Computed values

GGA-PBEsol run on MnFeCo2 intermetallic (space group Imm2), (010) slab, 8.0 Å thick film finished: surface energy per unit area = 2.65 J m-2
SevenNet-0 (machine-learned potential) run on NaCl-type lanthanum arsenide(001) surface, 9.3 Å thick film finished: surface energy per unit area = 0.56 J m-2
DFT-LDA run on β-tin Si (space group I41/amd), (001) surface, 12.4 Å film (remark: doubtful: it includes the strain energy of another functional's geometry) finished: surface energy per unit area = 1.24 J m-2; vs measured: Si (Fd-3m): surface energy 1.23 J/m² ({111} implied)
revPBE+D3(BJ) run on ordered In0.5Al0.5N(11-20) surface (space group P3m1), 5.0 Å thick film (remark: doubtful: it includes the strain energy of another functional's geometry) finished: surface energy per unit area = 1.91 J m-2
r2SCAN+D4 run on CsCl-type potassium chloride(110) surface, 10.6 Å thick film (remark: doubtful: it includes the strain energy of another functional's geometry) finished: surface energy per unit area = 0.27 J m-2; vs measured: KCl (Fm-3m): surface energy 0.11 J/m² (298 K)
GGA-PBE run on ordered W0.25Mo0.75(0001) surface (space group R-3m), 4.6 Å thick film finished: surface energy per unit area = 3.10 J m-2
SevenNet-l3i5 (machine-learned potential) run on ordered TaAs0.5P0.5(010) surface (space group Imm2), 10.2 Å thick film finished: surface energy per unit area = 2.11 J m-2
MACE-MPA-0 (machine-learned potential) run on ruthenium(IV) oxide (RuO2) (space group P42/mnm), (001) slab, 6.2 Å thick film finished: surface energy per unit area = 1.60 J m-2
GGA-PBEsol run on TiRuAgAl (space group F-43m), (110) surface, 8.9 Å film (remark: doubtful: it includes the strain energy of another functional's geometry) finished: surface energy per unit area = 1.76 J m-2
DFT-LDA run on beta-Ga2O3 (space group C2/m), (100) surface, 17.9 Å film (remark: doubtful: it includes the strain energy of another functional's geometry) finished: surface energy per unit area = 0.81 J m-2
GGA-PBEsol run on WCrSi4 (tungsten chromium silicide) (space group C2/m), (100) slab, 11.5 Å thick film (remark: doubtful) finished: surface energy per unit area = 2.66 J m-2
GGA-PBEsol run on ordered In0.6Ga0.4As(100) surface (space group Imm2), 8.4 Å thick film finished: surface energy per unit area = 0.57 J m-2
GGA-PBE run on TaNb2N3 (tantalum niobium nitride) (space group R32), (10-10) slab, 7.4 Å thick film finished: surface energy per unit area = 2.93 J m-2
GGA-PBE run on ferric sulfide (Fe2S3) (space group R-3c), (0001) slab, 4.6 Å thick film (remark: doubtful) finished: surface energy per unit area = 0.83 J m-2
GGA-PBEsol run on Li5Mg intermetallic (space group P-62m), (10-10) slab, 13.7 Å thick film finished: surface energy per unit area = 0.56 J m-2
GGA-PBEsol run on ordered Zr0.5Ti0.5O2(010) surface (space group Pc), 9.9 Å thick film finished: surface energy per unit area = 0.92 J m-2
MACE-MPA-0 (machine-learned potential) run on InScO3 (space group C2/m), (100) surface, 23.0 Å film finished: surface energy per unit area = 0.88 J m-2
MACE-MPA-0 (machine-learned potential) run on ordered GaP0.4As0.6(100) surface (space group Imm2), 3.9 Å thick film finished: surface energy per unit area = 0.58 J m-2
r²SCAN run on Fe2PtNi9 intermetallic (space group P-3m1), (0001) slab, 6.2 Å thick film (remark: doubtful: it includes the strain energy of another functional's geometry) finished: surface energy per unit area = 2.31 J m-2
r²SCAN run on FeB-type TiSi (space group Pnma), (010) surface, 9.1 Å film finished: surface energy per unit area = 2.00 J m-2
r²SCAN run on TiW intermetallic (space group Cmmm), (100) slab, 9.4 Å thick film (remark: doubtful: it includes the strain energy of another functional's geometry) finished: surface energy per unit area = 2.84 J m-2
DFT-LDA run on antifluorite lithium sulfide(111) surface, 6.6 Å thick film (remark: doubtful: it includes the strain energy of another functional's geometry) finished: surface energy per unit area = 0.45 J m-2
MACE-MPA-0 (machine-learned potential) run on ordered PbSe0.6Te0.4(100) surface (space group C2/m), 6.5 Å thick film finished: surface energy per unit area = 0.29 J m-2
DFT-LDA run on Si3C2Ge (space group Imm2), (100) surface, 4.9 Å film (remark: doubtful: it includes the strain energy of another functional's geometry) finished: surface energy per unit area = 2.01 J m-2
r2SCAN+D3(BJ)-ATM run on fergusonite yttrium niobate(010) surface, 10.9 Å thick film finished: surface energy per unit area = 1.45 J m-2
WC run on TiPtSiGe(100) surface (space group Pmn21), 7.3 Å thick film (remark: doubtful: it includes the strain energy of another functional's geometry) finished: surface energy per unit area = 1.70 J m-2
PET-OMAD-S (machine-learned potential) run on ZrSiC2 (space group P63mc), (11-20) surface, 5.0 Å film finished: surface energy per unit area = 1.59 J m-2
GGA-PBEsol run on rutile (titanium dioxide), (110) slab, 9.7 Å thick film finished: surface energy per unit area = 0.85 J m-2; vs measured: TiO2 (rutile, P42/mnm): mean surface energy 2.2 J/m² (calorimetry)
PET-MAD-S 1.6 (machine-learned potential) run on CuPt-type GaAs0.5Sb0.5(11-20) surface, 6.4 Å thick film finished: surface energy per unit area = 0.60 J m-2
GGA-PBEsol run on NiSn (space group Pnma), (100) surface, 8.8 Å film finished: surface energy per unit area = 1.37 J m-2
GGA-PBE run on YPd2Sb2 (yttrium palladium antimonide) (space group P4/nmm), (100) slab, 4.5 Å thick film finished: surface energy per unit area = 0.55 J m-2
GGA-PBEsol run on gold (Au) (space group Im-3m), (110) slab, 4.6 Å thick film finished: surface energy per unit area = 1.08 J m-2; vs measured: Au (Fm-3m): mean surface energy 1.39 J/m² (at the melting point)